First-principles data

HSE06 on r2SCAN geometries predicts that C-site B impurity at the basal 90° Shockley partial dislocation with Si core in hexagonal silicon carbide (P63mc) (4H polytype, Burgers vector 1/3⟨1-100⟩, line along ⟨11-20⟩, glide plane (0001), core structure: glide set, with the double-period reconstruction, one defect per 12.3 Å of line) (remark: the same calculation in r2SCAN missed its lab check in Si) has a binding energy to the dislocation (positive = attractive) at a Fermi level 0.6 eV above the VBM of 2.69 eV and a binding energy to the dislocation (positive = attractive) at a Fermi level 2.91 eV above the VBM of 0.97 eV.

HSE06 on r2SCAN geometries gives substitutional C on the Si site at the 90° Shockley partial dislocation in cubic silicon (Fd-3m) (Burgers vector 1/6⟨112⟩, line along ⟨110⟩, glide plane (111), core structure: glide set, with the double-period reconstruction, one defect per 15.4 Å of line) (remark: the same calculation in r2SCAN missed its lab check) a binding energy to the dislocation in charge state 0 (positive = attractive) of 0.93 eV.

PBEsol gives Y on W's site at the 1/2⟨111⟩ screw dislocation in W (Im-3m) (Burgers vector 1/2⟨111⟩, line along ⟨111⟩, one defect per 8.2 Å of line) (remark: the same calculation in r2SCAN missed its lab check) a binding energy to the dislocation (positive = attractive) of 0.46 eV.

HSE06 on r2SCAN geometries gives Mn on Ga's site at the Ga core of the 30° Shockley partial in GaAs (F-43m) (Burgers vector 1/6⟨112⟩, line along ⟨110⟩, glide plane (111), core structure: glide set, with its core atoms paired along the line, one defect per 16.0 Å of line) (remark: the same calculation in r2SCAN missed its lab check in Si; includes the potential of a charged line, which depends on the cell) a binding energy to the dislocation (positive = attractive) at a Fermi level 0.42 eV above the VBM of 0.65 eV and a binding energy to the dislocation (positive = attractive) at a Fermi level 1.27 eV above the VBM of 0.19 eV.